First-principles data

With r²SCAN, we obtain for MoMnB2 (Amm2) a largest sphere-integrated spin magnetic moment of 2.66 μB.
Calculations on HfCo3Al2 (P-3m1) with r²SCAN yield a largest sphere-integrated spin magnetic moment of 1.07 μB.